| compound | symmetry | case | method | remark | result |
|---|---|---|---|---|---|
| the reaction MoH2Cp2* → MoH2(Cp)* + (Cp)* on Mo(110) precovered with 11.4 O per nm² | - | 1.75 nm² cell | harmonic transition-state theory on r2SCAN+rVV10//rev-vdW-DF2 | the same calculation in rev-vdW-DF2 missed its lab check on clean surfaces' barriers; an adsorbate's ring lies on the surface, and has nearly left its metal; the layer has a lower arrangement that the search missed; the barrier may be far too high, as the path may not begin at the reactant's lowest pose; the saddle has no imaginary mode on a rigid slab; the layer rearranges into a higher form than its reference, and a lower one may exist; may be too fast, as any rise to the separated fragments isn't counted | log10 of the forward rate coefficient in s⁻¹ at 200 °C 3.5; log10 of the forward rate coefficient in s⁻¹ at 300 °C 5.0; log10 of the forward rate coefficient in s⁻¹ at 400 °C 6.1 |
| individual Ag adatom on the (2×1) reconstruction of Ge(100) with all dimer atoms singly H-terminated | - | - | r2SCAN+rVV10 | this method missed its lab check on barriers; a lower route may have been missed; it lies within the top layers, so is no ordinary adatom; it has partly or wholly broken a bond of the surface; may depend on the cell and k-mesh | second-lowest directional hopping barrier for surface diffusion 0.734 eV |
| amorphous InGaO_x (In/Ga = 1/2) | - | O atom (of a hydroxyl; neighbours Ga at 1.87 Å (which has 5 O), In at 2.18 Å (6 O); H at 0.984 Å; 0.98 Å from the defect) at interstitial H (charge +1; as a hydroxyl; nearest metals Ga at 2.5 Å, Ga at 2.6 Å, In at 2.7 Å, Ga at 2.7 Å and In at 2.9 Å) | r2SCAN with half a core hole | such values missed their lab check; a learned potential made the glass; includes a lasting rearrangement of the glass | chemical shift of the O K absorption edge onset vs. the same atom with the defect absent 1.32 eV; defect-induced shift of the same atom's O K-edge absorption centroid 1.77 eV |
| gaseous InH(OMe)2 | - | name: hydridodimethoxoindium | binary-encounter-Bethe (BEB) theory on Hartree-Fock orbitals with an ωB97M-V threshold | this method missed its lab check | σ_max (total electron-impact ionization) 13.3 Å² |
| monoclinic ZrO2 | P21/c | Ir on Zr's site, net spin 1 μB at charge 0 and 0 μB at charge -1 | HISS | - | mass-weighted displacement ΔQ between charge states 0 and -1 1.42 amu^½ Å; largest atomic displacement between the 0 and -1 charge states 0.10 Å |
| Cu3Al | Pmmn, No. 59 | freestanding 0.39-nm-thick (010)-oriented thin film, 3-layer slab with symmetric mixed Al/Cu termination, a shorter than b | RPBE on rescaled r2SCAN geometries | - | density of states at the Fermi level 0.453 states/(eV atom) |
| reaction SiHCl3* → SiHCl2* + Cl* on Si-terminated CoSi2(111) precovered with 3.4 (EtCp) per nm² | - | A = 1.49 nm² | optB88-vdW//rev-vdW-DF2 | the same calculation in rev-vdW-DF2 missed its lab check on clean surfaces' barriers; the layer has a lower arrangement that the search missed; the barrier may be too high, as the path starts above the reactants' lowest state; the barrier may be too low, as DFT didn't follow the whole path | energy barrier for the surface reaction from the adsorbed initial state 1.65 eV; apparent activation energy relative to the gas-phase reactant 1.07 eV |
| luzonite Ga3AlAs4 | P-43m | Pb on Ga's site, an ordered alloy | DD-RSH-CAM | this method missed its lab check | highest stable defect charge state 1 e; lowest stable charge state -1 e |
| product complex of the gas-phase protolysis TaH2(CH3O)Cp2 + CH3OH → TaH(CH3O)2Cp2 + H2 | - | singlet state | ωB97X-D3(BJ) | - | internuclear distance R(H–H) of the bond created by the reaction 0.76 Å; H–H Mayer bond order (bond formed in the reaction) 0.97 |
| bond-breaking step that turns adsorbed AlHCl2 into adsorbed AlCl2 plus hydrogen adatom on Al/Ru-terminated RuAl(110) | - | - | harmonic transition-state theory on optB88-vdW//rev-vdW-DF2 | the same calculation in rev-vdW-DF2 missed its lab check on barriers | log10 of the forward rate coefficient in s⁻¹ at 200 °C 12.3; log10 of the forward rate coefficient in s⁻¹ at 300 °C 12.5; log10 of the forward rate coefficient in s⁻¹ at 400 °C 12.7; log10 of the reaction probability per gas-surface collision at 300 °C 0.0 |
| bare C54-phase TiSi2(001) | - | surface Ti atom (bonded to 8 Si, and to 2 C of the adsorbate; level with the adsorbate-free surface's top heavy atom) beside intact adsorbed C2H2, θ = 0.64 nm⁻² | RPBE ΔSCF on r2SCAN+rVV10 geometries | its lab check passed, but had no case like this; the thin slab distorts; the surface is metastable, as it has a lower form | ΔBE(Ti 2p3/2) vs. the substrate peak 0.31 eV |
| fragmentation of gaseous W(PF3)4 into W(PF3)3 and PF3⁻ upon electron capture | - | - | r2SCAN-D4//ωB97X-D3(BJ) | not checked against measurements | reaction threshold energy from thermochemistry at 0 K 2.08 eV |
| the gas-phase dissociative electron attachment e⁻ + SiF3(hmds) → SiF2(hmds)⁻ + F | - | hmds: bis(trimethylsilyl)amido | r2SCAN-D4//ωB97X-D3(BJ) | not checked against measurements | reaction threshold energy from thermochemistry at 0 K 5.12 eV |
| cleavage of SiH2Cl2* into SiH2Cl* and Cl* on CsCl-structured RuSi(110) with Ru/Si termination and 14.4 preadsorbed Si per nm² | - | A = 0.97 nm² | harmonic transition-state theory on r2SCAN+rVV10//rev-vdW-DF2 | the same calculation in rev-vdW-DF2 missed its lab check on clean surfaces' barriers | log10 of the forward rate coefficient in s⁻¹ at 200 °C 1.2; log10 of the forward rate coefficient in s⁻¹ at 300 °C 3.0; log10 of the forward rate coefficient in s⁻¹ at 400 °C 4.3; log10 of the reaction probability per gas-surface collision at 300 °C -9.7 |
| a-Si:H with 10 at.% H (H12Si108 model) | - | reaction Si-H + NH3 → Si-NH2 + H2 of one molecule with one Si-H bond, single 1.5 Å Si–H bond, a low-TS choice, attacked Si with r(Si–H) = 1.50 Å and r(Si–Si) = 2.35, 2.36, 2.38 Å, leaving H linked to 1 Si | r2SCAN+rVV10 | a learned potential made the glass; some cells of the glass have a lower form | reaction zero-point correction ΔZPE (vs. free gas and empty glass, by-product outgassed) -0.17 eV |
| P segregant at the N-terminated Mo(110)/WC-type TaN(0001) coincidence interface | - | most energetically favourable site, 1 impurity atom per 1.05 nm², cell matching 15:14, misorientation 0.4°, strain on TaN 1.4%/-0.7% | DFT (r2SCAN) | an idealized interface, with no sites tried inside the TaN | shortest P-Mo distance from the solute 2.57 Å; net Bader charge of the P solute -1.06 e; Voronoi atomic volume of segregated P 15.3 Å³ |
| β-Ga2O3 (010) surface without adsorbates | - | I atom (bonded to 2 Ga of the surface) of reacted SiH2I2 (split into SiH2 (on O) and 2 × I (on Ga)), θ = 0.73 nm⁻² | HSE06 ΔSCF on r2SCAN+rVV10 geometries | not checked against measurements; the surface is metastable, as it has a lower form; other products may be lower | I 3d5/2 BE shift (reference: I attached to Si in SiH2I2 vapor) -0.45 eV |
| MgZn7Se8 | F-43m, No. 216 | palladium on the magnesium site (PdMg), chemically ordered alloy | DD-RSH-CAM | - | highest stable defect charge state 1 e; lowest stable charge state -1 e |
| oxalic acid etching of the Zn-O bond of the Zn(OH)(H2O)2-OIn(OH)2(H2O) cluster (model of an In, Ga, Zn or Sn oxide, e.g. IGZO or ITO) in water | - | plus 3 explicit H2O, etchant conc. 1 M, route beginning with attachment of the incoming group to the metal | PBE0-D3(BJ)/SMD//B3LYP-D4 | this method missed its lab check; includes the metal's uptake of water; the metal may hold too few waters; forms with a further bridge, which can be much lower, were left out | Gibbs energy change ΔG for forming the prereaction complex from the separated reactants at 25 °C -73.0 kJ/mol; ΔG_TS1 relative to the sum of the isolated reactants (Zn–O bond making, T = 25 °C) -64.0 kJ/mol; ΔG for forming the first intermediate, with the bond unbroken and a new non-water ligand on the metal, from the separate reactants at 25 °C -83.2 kJ/mol; relative Gibbs energy of TS3 (Zn-O scission, 25 °C, separated reactants = 0) -67.9 kJ/mol |
| SiC | F-43m, No. 216 | nitrogen interstitial at the C-core Lomer edge dislocation, Burgers vector 1/2⟨110⟩, line along ⟨110⟩, glide plane (001), core structure: 5/7 ring, one defect per 12.3 Å of line | DFT (r2SCAN) | this method missed its lab check in Si; may be much too strong, as the cell's other dislocations add to the shear; the core shifts or is rebuilt, so it depends on the defects' spacing; the crystal between the cell's cores is strongly sheared | dislocation binding energy of the defect with charge 0, positive if attractive 3.42 eV |
| MgO | Fm-3m, No. 225 | pair made of nitrogen on the oxygen site and scandium on the magnesium site (NO–ScMg), ground-state configuration in each charge state | DD-r2SCAN | not checked against measurements | ε(0/+) − E_v 2.72 eV; pressure derivative of the (+1/0) level position above the valence-band maximum -4 meV/GPa; shift per unit pressure of the (+1/0) trap depth measured from the conduction band edge, E_C − E_T 68 meV/GPa |
| step SiCl3CH3* → CH3* + SiCl3* on the tetragonal polymorph of MoSi2, (110) facet, Mo/Si-terminated | - | - | r2SCAN+rVV10//rev-vdW-DF2 | not checked against measurements | ΔE of reaction with adsorbates at infinite separation 0.55 eV |
| amorphous GaZnO_x (Ga/Zn = 1/5) | - | Zn atom (bonded to 4 O; 3.09 Å from the defect) at interstitial H (charge -1; as H on metal; nearest metals Zn at 1.6 Å, Zn at 1.7 Å, Zn at 2.8 Å, Zn at 3.1 Å and Zn at 3.2 Å) | LAK on r2SCAN geometries | such values missed their lab check; a learned potential made the glass; usually not the lowest form at this charge; includes a lasting rearrangement of the glass | nuclear quadrupole coupling constant C_Q of ⁶⁷Zn 22.8 MHz |
| the gas-phase protolysis Rh(CH3O)2F4 + CH3OH → Rh(CH3O)3F3 + HF | - | - | PBE0-D3(BJ)//ωB97X-D3(BJ) | the same calculation in ωB97M-V missed its lab check on activation energies | Δ‡H at 298 K (quartet path, vs. separated reactants) 37.9 kJ/mol |